formula & symmetry & case & theory & result \\
\hline
Cs2Ge2Br3I3 & Pmmm & - & DFT (PBE) & lowest Γ-point phonon frequency excluding acoustic modes (imaginary reported as negative) -139.3 cm-1 \\
V2C & Fd-3m & - & SevenNet-0 (machine-learned potential) & lowest Γ-point phonon frequency excluding acoustic modes (imaginary reported as negative) 160.7 cm-1 \\
ordered Sn₀.₂₅Ge₀.₅Si₀.₂₅O₂ & No. 47 & - & MACE-MPA-0 (machine-learned potential) & lowest Γ-point phonon frequency excluding acoustic modes (imaginary reported as negative) 111.6 cm-1 \\
SnMoS₄ & No. 187 & ε_biax = +0.75% in the (0001) plane & PET-MAD-S 1.6+D3(BJ) (machine-learned potential) & lowest Γ-point phonon frequency excluding acoustic modes (imaginary reported as negative) 10.64 cm-1 \\
ordered Hf₀.₅Zr₀.₅GeO₄ & No. 82 & - & DFT (PBE) & lowest Γ-point phonon frequency excluding acoustic modes (imaginary reported as negative) 144.7 cm-1; relative permittivity εr (electronic contribution, averaged over directions) 4.817; directionally averaged long-wavelength refractive index 2.195; optical anisotropy Δn (ne − no) -0.071 \\
CaBe2CS & P3m1 & +3.6% biaxial strain in the (0001) plane, other dimensions held & DFT (PBE) & lowest Γ-point phonon frequency excluding acoustic modes (imaginary reported as negative) 157.1 cm-1; relative permittivity εr (electronic contribution, averaged over directions) 7.143 \\
HgMgSeTe & R3m & - & PET-MAD-S 1.6+D3(BJ) (machine-learned potential) & lowest Γ-point phonon frequency excluding acoustic modes (imaginary reported as negative) 36.44 cm-1 \\
PbCl₂ & - & sheet & DFT (PBEsol) & lowest Γ-point phonon frequency excluding acoustic modes (imaginary reported as negative) 83.12 cm-1 \\
Zr3N & R-3c & -1.5% biaxial strain in the (0001) plane & DFT (PBEsol) & lowest Γ-point phonon frequency excluding acoustic modes (imaginary reported as negative) 107.0 cm-1 \\
InGaAlSb3 & Imm2 & +1% biaxial strain in the (100) plane & DFT (PBEsol) & lowest Γ-point phonon frequency excluding acoustic modes (imaginary reported as negative) 41.50 cm-1 \\
ZrSi₂N₄ & No. 160 & ε_biax = +2.4% in the (0001) plane & DFT (PBEsol) & lowest Γ-point phonon frequency excluding acoustic modes (imaginary reported as negative) 56.27 cm-1; relative permittivity εr (electronic contribution, averaged over directions) 7.661; directionally averaged long-wavelength refractive index 2.768; optical anisotropy Δn (ne − no) 0.126 \\
NbSSe & - & sheet & MACE-MPA-0 (machine-learned potential) & lowest Γ-point phonon frequency excluding acoustic modes (imaginary reported as negative) 136.6 cm-1 \\
IrRhAl2 & P4/mmm & +2% biaxial strain in the (001) plane, other dimensions held & DFT (PBEsol) & lowest Γ-point phonon frequency excluding acoustic modes (imaginary reported as negative) 114.9 cm-1 \\
NiCuAl₆ & No. 187 & - & PET-OMat-S (machine-learned potential) & lowest Γ-point phonon frequency excluding acoustic modes (imaginary reported as negative) -105.3 cm-1 \\
PbGeP2 & I-42d & - & DFT (PBE) & lowest Γ-point phonon frequency excluding acoustic modes (imaginary reported as negative) 48.00 cm-1 \\
Ta₅Nb & No. 25 & - & PET-OMAD-S (machine-learned potential) & lowest Γ-point phonon frequency excluding acoustic modes (imaginary reported as negative) -161.0 cm-1 \\